With hybrid DFT (HSE06), we obtain for IO3 in P-1 a theoretical monolayer energy gap of 3.67 eV. Calculations on rhombohedral Bi2Te3 in R3m, rhombohedral with hybrid DFT (HSE06) yield a theoretical monolayer energy gap of 1.34 eV. Calculations on monoclinic Cu2SnTe2 in C2/c, monoclinic with hybrid DFT (HSE06) yield a theoretical monolayer energy gap of 0.92 eV. Calculations on Cd3SnCl8 in R-3m with hybrid DFT (HSE06) yield a theoretical monolayer energy gap of 3.75 eV.